Computed values

Q: What does ωB97M-V/SMD//B3LYP-D4 give for the second intermediate in the aqueous oxidation of the Si-P bond of SiH2(OH)-PH2 (a cluster model of phosphorus-doped silicon) by H2O2 (3 further explicit waters, etchant at 1 mol/L, multistep oxidation; at this point: adduct)?
A: The leaving P atom charge (IAO) is -0.17 e.